First-principles data

formula  space group  theory  result
tetragonal CrTl4Br6  P4/mnc, #128  r2SCAN+U+rVV10  centre of gravity of the occupied Br 4p states with respect to the top of the valence band -2.78 eV
monoclinic PaLi2Cs2S4  C2/m, #12  r2SCAN+rVV10  centre of gravity of the occupied S 3p states with respect to the top of the valence band -3.28 eV
PuI2Br6  C2/c  r2SCAN+rVV10  centre of gravity of the occupied Br 4p states with respect to the top of the valence band -2.41 eV
orthorhombic ordered ScSBr0.5Cl0.5  Pmm2, #25  r2SCAN+rVV10  centre of gravity of the occupied Cl 3p states with respect to the top of the valence band -2.71 eV
orthorhombic Sn2Na2KCl7  Imm2, #44  r2SCAN+rVV10  centre of gravity of the occupied Cl 3p states with respect to the top of the valence band -3.41 eV
orthorhombic CuLa2CsTeS3  Cmcm, #63  r2SCAN+rVV10  centre of gravity of the occupied S 3p states with respect to the top of the valence band -2.53 eV
MgSbSe2Br  C2/m  r2SCAN+rVV10  centre of gravity of the occupied Br 4p states with respect to the top of the valence band -2.12 eV
monoclinic TiYCsSe4  P21/m, #11  r2SCAN+rVV10  centre of gravity of the occupied Se 4p states with respect to the top of the valence band -1.78 eV
orthorhombic CuLaCaS3  Pnma, #62  DFT-r2SCAN  centre of gravity of the occupied S 3p states with respect to the top of the valence band -2.77 eV
tetragonal SnTlCsCl4  I4mm, #107  r2SCAN+rVV10  centre of gravity of the occupied Sn 5s states with respect to the top of the valence band -5.51 eV; Sn 5p orbital occupancy per atom 1.4; Cl 3p orbital occupancy per atom 5.5; centre of gravity of the occupied Cl 3p states with respect to the top of the valence band -3.60 eV
monoclinic SnNpCs2Te4  P2/m, #10  r2SCAN+rVV10  centre of gravity of the occupied Sn 5s states with respect to the top of the valence band -5.54 eV; Sn 5p orbital occupancy per atom 1.9; Te 5s orbital occupancy per atom 1.7; centre of gravity of the occupied Te 5s states with respect to the top of the valence band -10.56 eV; Te 5p orbital occupancy per atom 4.6; centre of gravity of the occupied Te 5p states with respect to the top of the valence band -1.95 eV
monoclinic GaHCl2  C2/c, #15  r2SCAN+rVV10  centre of gravity of the occupied Cl 3p states with respect to the top of the valence band -1.46 eV